Calculated properties

rev-vdW-DF2 gives the reaction Ir(acac)3* → Ir(acac)2* + acac* on Ir(111) precovered with 1.9 acac per nm² (1.61 nm² cell, acac: acetylacetonate) (remark: the barrier may be too high, as the path starts above the reactants' lowest state; DFT didn't follow the whole path) a d$_{TS}$(Ir-O), breaking bond of 2.03 Å, a ν$_{imag}$ of the transition state (magnitude, slab frozen) of 38 cm^-1, a transition-state net Bader charge of the adsorbate of -0.28 e and a ΔZPE‡ (forward) of -0.01 eV.